Calculated properties

Crystal; Symmetry; Method; zz component of the N electric-field-gradient tensor in its principal axis system [×10²¹ V/m²]; η of the EFG at N; Absolute value of eQV_zz/h at the nitrogen nucleus [MHz]; Highest N NQR frequency [MHz]; zz component of the S electric-field-gradient tensor in its principal axis system [×10²¹ V/m²]; η of the EFG at S
C13H12ClNO3S; P-1, triclinic; r2SCAN+rVV10; -9.36; 0.38; 4.63; 3.91; 4.52; 0.22